DFT results

DD-PBE0 on HSE06 geometries gives the Mg_Al defect in α-aluminum(III) oxide (charge +1, spin 1, about C1 symmetry, nucleus: O with 4 Al at 1.88 to 2.04 Å, 6.87 Å from the atom with the most spin) an isotropic ¹⁷O hyperfine coupling a of -12.7 MHz, an axial ¹⁷O hyperfine coupling b (A∥ = a + 2b) of -13.9 MHz, a quadrupole coupling eQVzz/h of ¹⁷O of -1.06 MHz and a net spin on the atom (in its Voronoi cell) of 0.158 electrons.